First-principles data

Crystal	System	Method	Remark	Result
non-crystalline SiO2 with 4.1 surface OH groups per square nanometer	reaction O-[C3H9Si]* + Ni(dmap)2 → O-Ni(dmap)* + [C3H9Si]dmap (Ni(dmap)2 = bis(1-dimethylamino-2-propoxo)nickel) at a full inhibitor layer of (dimethylamino)trimethylsilane (bound by SiMe3(NMe2) + H* → SiC3H9* + C2H7N; 2.8 per nm²), 1.45 nm² cell, gas at 10 Pa	transition-state theory on ωB97M-V//r2SCAN+rVV10	not checked against measurements; a higher saddle may lie on the way; crowded by its periodic images; one patch of a glass that a learned potential made; the slab has a lower form; with estimated vibrations	Arrhenius activation energy of the reaction from the adsorbed state at 250 °C 2.22 eV; log10(k/s⁻¹) from the adsorbed state at 250 °C -11.6
Mo(110) (clean surface)	inhibitor layer of pinacolborane (bound by HBpin → BC6H12O2* + ½ H2), 1.54 nm² cell	r2SCAN+rVV10	this method missed its lab check on layers' densities and losses	mean reaction energy of the molecules added between 0 and 0.7 per nm² -1.54 eV
W(110) (clean surface)	inhibitor layer of 1,2-ethanedithiol (bound by ethanedithiol → C2H5S2* + ½ H2), 1.48 nm² cell, 0.7 molecules per nm²	r2SCAN+rVV10	-	fraction of the surface shadowed by the molecules' van der Waals spheres 0.19; maximum opening diameter 9.1 Å; mean height of the topmost atoms of the molecules above the surface 4.3 Å
wurtzite CoO(0001) with 5.7 bridging OH per nm² (a model of native cobalt oxide)	reaction Ru(EtCp)2 → C14H17Ru* + H* (by C-H scission, and then H2O leaves to the gas; Ru(EtCp)2 = bis(ethylcyclopentadienyl)ruthenium) at a full inhibitor layer of 3-hexyne (bound by hexyne + H* → C6H11*; 2.8 per nm²), less one molecule per cell,, 1.40 nm² cell, gas at 10 Pa	transition-state theory on r2SCAN+rVV10	not checked against measurements; with estimated vibrations	Arrhenius activation energy of the reaction from the adsorbed state at 250 °C 1.24 eV; log10 of the forward prefactor in s⁻¹ at 250 °C, with the adsorbed state as the initial state 12.1; log10(k/s⁻¹) from the adsorbed state at 250 °C 0.1; log k_b (base 10, backward reaction, s⁻¹) at 250 °C 10.3; activation energy from the local Arrhenius slope for gaseous product desorption at 250 °C 0.96 eV; log10(A_des / s⁻¹) for the gaseous product at 250 °C 17.1
amorphous HfO2 with 6.7 OH per nm²	reaction O-H* + HfCp(OMe)3 → O-Hf(C5H5)(OMe)2* + MeOH (HfCp(OMe)3 = (cyclopentadienyl)trimethoxohafnium) at a full inhibitor layer of butanethiol (bound by BuSH + OH* → C4H9S* + H2O; 3.3 per nm²), 1.19 nm² cell, gas at 10 Pa	transition-state theory on ωB97M-V//r2SCAN+rVV10	not checked against measurements; a surface atom is drawn up, over an unknown barrier; an unconfirmed saddle; one patch of a glass that a learned potential made; with estimated vibrations	log10(k/s⁻¹) from the adsorbed state at 250 °C -3.2
pristine TiN(100)	reaction RuO4 → RuO3* + O* at a full inhibitor layer of hexanethiol (bound by HexSH → C6H13S* + ½ H2; 5.6 per nm²), 1.78 nm² cell	rev-vdW-DF2//r2SCAN+rVV10	not checked against measurements; other bonds change too; the inhibitors move aside, over an unknown barrier	ΔE_rxn (separated reactants → adsorbed products) -2.76 eV
bare Cu(111)	tricarbonyl(trimethylenemethane)ruthenium adsorbed on a full inhibitor layer of 1-hexene (bound by BuCHCH2 → C6H11* + ½ H2; 2.7 per nm²), 1.48 nm² cell	optB88-vdW//r2SCAN+rVV10	not checked against measurements	non-dissociative adsorption energy (negative if bound) -0.91 eV
amorphous WO3 with 4.1 OH per nm² (a model of tungsten's native oxide), carrying the product of O-H* + RuCpEt(CO)2 → O-Ru(C5H5)(CO)2* + C2H6	H2 adsorbed, 1.46 nm² cell	HSE06-D3(BJ)//r2SCAN+rVV10	not checked against measurements; one patch of a glass that a learned potential made; the precursor's own reaction is doubtful	non-dissociative adsorption energy (negative if bound) -0.12 eV